When the reaction [C7H5O2]* + HfCl4 → Cl* + [C7H5O2]HfCl3 at a full inhibitor layer of benzoic acid (bound by PhCOOH + NH2* → C7H5O2* + NH3; 4.3 per nm²), less one molecule per cell, on amorphous Si3N4 with 4.3 NH2 and 4.3 NH per nm² (1.16 nm² cell) is calculated with r2SCAN+rVV10 (remark: one patch of a glass that a learned potential made; the slab has a lower form), the reacting Hf-O distance at the transition state is 2.23 Å, the reacting Cl-Si distance at the transition state is 2.36 Å, the reacting Hf-Cl distance at the transition state is 2.58 Å and the reacting O-Si distance at the transition state is 2.00 Å.
We ran r2SCAN+rVV10 on the reaction [C2H3O2]* + HfCl4 → Cl* + [C2H3O2]HfCl3* at a full inhibitor layer of acetic acid (bound by AcOH + OH* → C2H3O2* + H2O; 6.7 per nm²), less one molecule per cell, on a-HfO₂ with an OH site density of 6.7 sites/nm² (1.19 nm² cell) (remark: an unconfirmed saddle; one patch of a glass that a learned potential made) and found that its shorter reacting Hf–O bond distance at the saddle point is 2.29 Å, its longer forming-or-breaking Hf-O distance at the TS is 2.98 Å, its shorter reacting Cl–Hf bond distance at the saddle point is 2.42 Å and its longer forming-or-breaking Cl-Hf distance at the TS is 2.84 Å.
When the reaction [C2H3O2]* + Hf(NMe2)4 → NMe2* + [C2H3O2]Hf(NMe2)3 (Hf(NMe2)4 = tetrakis(dimethylamido)hafnium) at a full inhibitor layer of acetic acid (bound by AcOH + OH* → C2H3O2* + H2O; 3.4 per nm²), less one molecule per cell, on a-SiO₂ with an OH site density of 4.1 sites/nm² (1.45 nm² cell) is calculated with r2SCAN+rVV10 (remark: an unconfirmed saddle; one patch of a glass that a learned potential made; the slab has a lower form), the reacting Hf-O distance at the transition state is 3.33 Å, the reacting N-Si distance at the transition state is 1.78 Å, the reacting Hf-N distance at the transition state is 2.57 Å and the reacting O-Si distance at the transition state is 2.33 Å.
We ran r2SCAN+rVV10 on the reaction [C2H5O]* + HfCl4 → Cl* + [C2H5O]HfCl3 at a full inhibitor layer of ethanol (bound by EtOH + OH* → C2H5O* + H2O; 5.6 per nm²) on Cu₂O(100) surface bearing 5.6 bridging OH groups per nm², representing the native oxide of copper (1.43 nm² cell) (remark: an unconfirmed saddle) and found that its reacting Hf-O distance at the transition state is 3.41 Å, its reacting Cl-Cu distance at the transition state is 3.45 Å, its reacting Hf-Cl distance at the transition state is 2.31 Å and its reacting O-Cu distance at the transition state is 1.88 Å.
When the reaction [C5H7O2]* + HfCl4 → Cl* + [C5H7O2]HfCl3* at a full inhibitor layer of acetylacetone (enol) (bound by Hacac + OH* → C5H7O2* + H2O; 2.0 per nm²) on a-TiO₂ with an OH site density of 4.1 sites/nm² (1.46 nm² cell) is calculated with r2SCAN+rVV10 (remark: one patch of a glass that a learned potential made), the reacting Hf-O distance at the transition state is 2.21 Å, the reacting Cl-Ti distance at the transition state is 2.60 Å and the reacting Hf-Cl distance at the transition state is 3.25 Å.
When the reaction [C2H5O]* + Hf(MeCp)2Me(OMe) → Me* + [C2H5O]Hf(MeCp)2(OMe) (Hf(MeCp)2Me(OMe) = methoxo(methyl)bis(methylcyclopentadienyl)hafnium) at a full inhibitor layer of ethanol (bound by EtOH → C2H5O* + ½ H2; 4.7 per nm²) on pristine Cu(111) (1.48 nm² cell) is calculated with r2SCAN+rVV10 (remark: an unconfirmed saddle), the reacting Hf-O distance at the transition state is 2.59 Å, the reacting Hf-C distance at the transition state is 2.38 Å, the reacting C-Cu distance at the transition state is 3.10 Å and the reacting O-Cu distance at the transition state is 2.09 Å.
We ran r2SCAN+rVV10 on the reaction [C2H3O2]* + Hf(NO3)4 → NO3* + [C2H3O2]Hf(NO3)3* at a full inhibitor layer of acetic acid (bound by AcOH → C2H3O2* + ½ H2; 7.6 per nm²) on pristine Ru(0001) (1.57 nm² cell) (remark: an inhibitor lifts off the surface, over an unknown barrier; an unconfirmed saddle) and found that its shortest of the 3 reacting Hf–O distances at the transition state is 1.96 Å, its TS Hf–O distance (reacting, longest of 3) is 4.94 Å and its reacting O-Ru distance at the transition state is 2.16 Å.
We ran r2SCAN+rVV10 on the reaction [C2H3O2]* + Hf(NMe2)4 → NMe2* + [C2H3O2]Hf(NMe2)3* (Hf(NMe2)4 = tetrakis(dimethylamido)hafnium) at a full inhibitor layer of acetic acid (bound by AcOH + OH* → C2H3O2* + H2O; 4.5 per nm²), less one molecule per cell, on hydroxylated monoclinic ZrO2(-111), with 4.5 bridging OH per nm² (1.33 nm² cell) (remark: an unconfirmed saddle) and found that its reacting Hf-O distance at the transition state is 2.02 Å, its reacting N-Zr distance at the transition state is 2.15 Å, its reacting Hf-N distance at the transition state is 3.30 Å and its reacting O-Zr distance at the transition state is 3.59 Å.
We ran r2SCAN+rVV10 on the reaction [C5H13O2Si]* + Hf(NMe2)4 → NMe2* + [C5H13O2Si]Hf(NMe2)3* (Hf(NMe2)4 = tetrakis(dimethylamido)hafnium) at a full inhibitor layer of trimethoxy(propyl)silane (bound by Si(nPr)(OMe)3 → SiC5H13O2* + CH2O* + ½ H2; 2.0 per nm²) on pristine Mo(110) (1.54 nm² cell) (remark: an unconfirmed saddle) and found that its reacting Hf-O distance at the transition state is 2.13 Å, its reacting Hf-N distance at the transition state is 2.53 Å and its reacting N-Mo distance at the transition state is 2.40 Å.
We ran r2SCAN+rVV10 on the reaction [C5H7O2]* + Hf(NMe2)4 → NMe2* + [C5H7O2]Hf(NMe2)3* (Hf(NMe2)4 = tetrakis(dimethylamido)hafnium) at a full inhibitor layer of acetylacetone (enol) (bound by Hacac + OH* → C5H7O2* + H2O; 3.6 per nm²), less one molecule per cell, on a-Al₂O₃ with an OH site density of 7.2 sites/nm² (1.11 nm² cell) (remark: an unconfirmed saddle; one patch of a glass that a learned potential made; the slab has a lower form) and found that its reacting Hf-O distance at the transition state is 3.31 Å, its reacting N-Al distance at the transition state is 2.72 Å, its reacting Hf-N distance at the transition state is 2.14 Å and its reacting O-Al distance at the transition state is 1.93 Å.
When the reaction [C5H7O2]* + HfCp2Me2 → Me* + [C5H7O2]Hf(C5H5)2Me* (HfCp2Me2 = bis(cyclopentadienyl)dimethylhafnium) at a full inhibitor layer of acetylacetone (enol) (bound by Hacac → C5H7O2* + ½ H2; 2.7 per nm²) on pristine W(110) (1.48 nm² cell) is calculated with r2SCAN+rVV10 (remark: an unconfirmed saddle), the reacting Hf-O distance at the transition state is 2.24 Å, the reacting Hf-C distance at the transition state is 2.72 Å and the reacting C-W distance at the transition state is 3.04 Å.
We ran r2SCAN+rVV10 on the reaction [C2H3O2]* + HfCl4 → Cl* + [C2H3O2]HfCl3 at a full inhibitor layer of acetic acid (bound by AcOH + OH* → C2H3O2* + H2O; 3.4 per nm²) on amorphous WO₃ with 4.1 × 10¹⁴ OH/cm² (model of W native oxide) (1.46 nm² cell) (remark: an unconfirmed saddle; one patch of a glass that a learned potential made) and found that its reacting Hf-O distance at the transition state is 2.36 Å, its reacting Cl-W distance at the transition state is 3.31 Å, its reacting Hf-Cl distance at the transition state is 2.44 Å and its reacting O-W distance at the transition state is 2.08 Å.